Calculated properties

1. 3R beta-CuCNS, boron substitutional on carbon, 1 in 13: r2SCAN meta-GGA lattice constant a 3.778 Å, lattice constant c 16.42 Å, mean distance from the doped site to its nearest neighbour 1.261 Å, change in volume per atom -0.230 %
2. Ta4N5 [I4/m], P substituting for N (4-fold site), 1 in 20: r2SCAN meta-GGA lattice constant a 6.977 Å, lattice constant c 4.266 Å, mean distance from the doped site to its 4 nearest neighbours 2.306 Å, change in volume per atom 2.878 %
3. Ba2 Ga3 Ge1 Zn4 [C222, no. 21], mercury substitutional on gallium (5-fold site), 1 in 9: r2SCAN meta-GGA lattice constant a 6.372 Å, lattice constant b 6.378 Å, lattice constant c 10.91 Å, mean distance from the doped site to its 5 nearest neighbours 2.845 Å, change in volume per atom 1.254 %
4. Cd1 Ge1 Se4 Zn1 [I-4, no. 82], aluminum substitutional on zinc, 1 in 5: r2SCAN meta-GGA lattice constant a 5.551 Å, lattice constant c 11.82 Å, mean distance from the doped site to its 4 nearest neighbours 2.418 Å, change in volume per atom 1.129 %
5. Co2Al3 [I4/mmm]: r2SCAN meta-GGA lattice constant a 2.931 Å, lattice constant c 14.17 Å
6. Ge3 Ir4 La2 Nb1 [P-4m2, no. 115]: r2SCAN meta-GGA lattice constant a 4.235 Å, lattice constant c 10.63 Å
7. B2 Co1 La1 Ru1 [I-4m2, no. 119]: r2SCAN meta-GGA lattice constant a 3.791 Å, lattice constant c 10.15 Å
8. I1 K1 O3 [R3c, no. 161], rubidium substitutional on potassium, 1 in 6: r2SCAN meta-GGA lattice constant a 6.313 Å, lattice constant c 15.61 Å, mean distance from the doped site to its 6 nearest neighbours 3.057 Å, change in volume per atom 1.021 %
9. Co1 Ir2 Ti4 [R-3m, no. 166]: r2SCAN meta-GGA lattice constant a 4.304 Å, lattice constant c 20.83 Å, density 9.465 g/cm³, mean distance to the nearest neighbour 2.605 Å, shortest distance between two atoms 2.596 Å
10. Ga2Se2Te [I41md], Ti substituting for Ga, 1 in 16: r2SCAN meta-GGA lattice constant a 7.363 Å, lattice constant c 10.85 Å, mean distance from the doped site to its 4 nearest neighbours 2.543 Å, change in volume per atom 0.789 %
11. Co2 Cu3 Ti3 [P-62m, no. 189]: r2SCAN meta-GGA lattice constant a 6.537 Å, lattice constant c 2.855 Å
12. Sn1 Ta2 V3 [P6_3/mmc, no. 194]: r2SCAN meta-GGA lattice constant a 5.060 Å, lattice constant c 8.669 Å
13. Nb1 O9 Sr3 Ti2 [P-3m1, no. 164]: r2SCAN meta-GGA lattice constant a 5.587 Å, lattice constant c 6.851 Å
14. BaV2F6 [P-31m]: HSE06 hybrid DFT (remark: not the ground state) lattice constant a 5.547 Å, lattice constant c 5.531 Å, density 3.980 g/cm³, mean distance to the nearest neighbour 2.149 Å, shortest distance between two atoms 2.091 Å
15. Ag4 Hf1 Sc1 [P4/mmm, no. 123]: r2SCAN meta-GGA lattice constant a 3.532 Å, lattice constant c 8.873 Å, density 9.823 g/cm³, mean distance to the nearest neighbour 2.895 Å, shortest distance between two atoms 2.887 Å
16. F7 Pb1 Sb1 [P-1, no. 2], tin substitutional on lead, 1 in 4: r2SCAN+rVV10 lattice constant a 4.702 Å, lattice constant b 7.348 Å, lattice constant c 7.540 Å, mean distance from the doped site to its nearest neighbour 2.097 Å, change in volume per atom 0.177 %
17. gray As [R-3m, no. 166], substitutional tin impurity, 1 in 54: r2SCAN+D3(BJ) lattice constant a 3.765 Å, lattice constant c 10.66 Å, mean distance from the doped site to its 3 nearest neighbours 2.673 Å, change in volume per atom 0.206 %
18. Ge1 S2 [Pc, no. 7], tin substitutional on germanium (site 1 of 6), 1 in 12: DFT (PBEsol) lattice constant a 6.795 Å, lattice constant b 22.65 Å, lattice constant c 6.911 Å, mean distance from the doped site to its 4 nearest neighbours 2.403 Å, change in volume per atom 2.364 %
19. BiSb2GaSe6, Zn substituting for Ga in a sheet, 1 in 4: DFT (PBEsol) lattice constant a 3.981 Å, lattice constant b 6.811 Å, height between the outermost atoms 7.152 Å, mean distance from the doped site to its 4 nearest neighbours 2.526 Å, change in area per atom -0.398 %
20. Cu1 Mn2 Pd5 [I4/mmm, no. 139], cobalt substitutional on copper, 1 in 4: r2SCAN meta-GGA lattice constant a 5.559 Å, lattice constant c 7.486 Å, mean distance from the doped site to its 12 nearest neighbours 2.734 Å, change in volume per atom 0.079 %
21. Ag5 Al3 [R3m, no. 160], gallium substitutional on aluminum (site 1 of 3), 1 in 12: r2SCAN meta-GGA lattice constant a 2.924 Å, lattice constant c 54.10 Å, mean distance from the doped site to its 12 nearest neighbours 2.848 Å, change in volume per atom 0.041 %
22. Ag1 In1 Te2 [I-42d, no. 122], selenium substitutional on tellurium, 1 in 16: r2SCAN meta-GGA lattice constant a 6.532 Å, lattice constant c 12.66 Å, mean distance from the doped site to its 4 nearest neighbours 2.669 Å, change in volume per atom -1.184 %
23. ordered Ba0.5Sr0.5Al2O4 [Imm2, no. 44], hydrogen substitutional on oxygen (site 2 of 3), 6.25% H: r2SCAN meta-GGA lattice constant a 8.410 Å, lattice constant b 9.121 Å, lattice constant c 5.124 Å, mean distance from the doped site to its 2 nearest neighbours 2.112 Å, change in volume per atom 1.566 %
24. Cd3 Te7 Zn4 [P1, no. 1], bismuth substitutional on tellurium (site 3 of 7), 1 in 14: r2SCAN meta-GGA lattice constant a 4.390 Å, lattice constant b 7.712 Å, lattice constant c 13.61 Å, mean distance from the doped site to its 4 nearest neighbours 2.800 Å, change in volume per atom 0.297 %